Simulation summary

We ran r2SCAN on rhombohedral Co₁₂Zn₃InN₃ (R3̄m) and found that its density ρ is 8.59 g cm⁻³, its energy above the lowest-energy combination of other phases is 73 meV per atom, its cohesion energy is 4.07 eV/atom and its DOS(EF) is 0.44 per eV per atom. When triclinic CaHf₇O₁₅ (P1) is calculated with r2SCAN, the density ρ is 9.46 g cm⁻³, the energy above the lowest-energy combination of other phases is 58 meV per atom and the cohesion energy is 7.59 eV/atom. We ran r2SCAN on tetragonal CsThRu₄As₄ (P4/mmm) and found that its density ρ is 8.22 g cm⁻³, its energy above the lowest-energy combination of other phases is 50 meV per atom, its cohesion energy is 4.95 eV/atom and its DOS(EF) is 0.61 per eV per atom. We ran r2SCANh on Sr2HgGe3(PO4)6 (C2/m) and found that its density ρ is 4.47 g cm⁻³. When trigonal Ga₂Ta₃W₃N₉ (P31m) is calculated with r2SCAN, the density ρ is 10.00 g cm⁻³, the energy above the lowest-energy combination of other phases is 223 meV per atom, the cohesion energy is 6.32 eV/atom and the DOS(EF) is 0.17 per eV per atom. When orthorhombic copper indium telluride (P2₁2₁2₁) is calculated with r2SCAN+rVV10, the density ρ is 6.08 g cm⁻³ and the cohesion energy is 3.22 eV/atom. When CuInTe2 (I-42d) is measured, the cohesive energy is 2.78 eV per atom (heat of atomization). When CuInTe2 (chalcopyrite, I-42d) is measured, the density is 6.1 g/cm³. When hexagonal NbCoRu (P6₃/mmc) is calculated with r2SCAN, the density ρ is 10.24 g cm⁻³, the energy above the lowest-energy combination of other phases is 36 meV per atom, the cohesion energy is 5.99 eV/atom and the DOS(EF) is 0.58 per eV per atom. When tetragonal Sc₃AsSe (P4/nmm) is calculated with PBEsol, the density ρ is 4.95 g cm⁻³, the energy above the lowest-energy combination of other phases is 30 meV per atom and the DOS(EF) is 0.74 per eV per atom. We ran r2SCAN+rVV10 on monoclinic Tl(SO₄)F (C2/c) and found that its density ρ is 5.43 g cm⁻³, its energy above the lowest-energy combination of other phases is 3 meV per atom and its cohesion energy is 3.95 eV/atom. When rhombohedral bismuth arsenide (R3m) is calculated with r2SCAN+rVV10, the density ρ is 8.46 g cm⁻³, the energy above the lowest-energy combination of other phases is -46 meV per atom, the cohesion energy is 2.85 eV/atom and the DOS(EF) is 0.02 per eV per atom. When orthorhombic germanium disulfide (I2₁2₁2₁) is calculated with r2SCAN+rVV10, the density ρ is 3.37 g cm⁻³, the energy above the lowest-energy combination of other phases is 32 meV per atom and the cohesion energy is 3.77 eV/atom. Measurements on GeS2 (phase not stated) find a density of 2.942 g/cm³ and a cohesive energy of 3.63 eV per atom (heats of formation). When monoclinic Sr₄Ti₅O₁₄ (C2/m) is calculated with r2SCAN+U, the density ρ is 4.94 g cm⁻³. We ran r2SCAN+rVV10 on rhombohedral Hf₈Tl₂C₇ (R3̄m) and found that its density ρ is 13.00 g cm⁻³, its energy above the lowest-energy combination of other phases is 54 meV per atom, its cohesion energy is 7.52 eV/atom and its DOS(EF) is 0.41 per eV per atom. We ran r2SCAN+rVV10 on monoclinic Tl₂Nb₄O₁₁ (C2/c) and found that its density ρ is 6.81 g cm⁻³, its energy above the lowest-energy combination of other phases is 24 meV per atom and its cohesion energy is 6.30 eV/atom. We ran r2SCAN on tetragonal Sr₆Mn₂TiGe₃O₁₈ (P4mm) and found that its density ρ is 5.92 g cm⁻³, its energy above the lowest-energy combination of other phases is 45 meV per atom and its cohesion energy is 5.49 eV/atom. When triclinic Mg₃Mn₂Ti₅N₁₀ (P1̄) is calculated with r2SCAN, the density ρ is 4.73 g cm⁻³, the energy above the lowest-energy combination of other phases is 33 meV per atom, the cohesion energy is 5.56 eV/atom and the DOS(EF) is 0.11 per eV per atom.